Calculated properties

DFT (r2SCAN) run on GaN₄Zr₆ in Cmcm, No. 63 finished: crystallographic density D_x = 7.10 g/cm3, formation energy with respect to competing phases = 46 meV atom⁻¹, cohesion energy = 6.66 eV atom⁻¹, Fermi-level density of states = 0.43 per eV per atom